Q: What does r²SCAN+rVV10 give for the reaction Se-Se + H2 → Se-H + H-Se of one molecule with one Se-Se bond in amorphous As2Se3 (at one 2.36 Å bond picked as typical, with the attacked Se bonded to 1 Se and 1 As, and the leaving Se to 1 Se and 1 As at an angle of 97° to the bond, with the molecule beside it, before it reacts) (remark: a learned potential made the glass)?
A: The Bader charge on Se at the site of attack is -0.16 e, the leaving Se Bader charge is -0.20 e, the QTAIM charge of the molecule's attacking H atom is -0.05 e and the QTAIM charge of the transferred H atom is 0.01 e.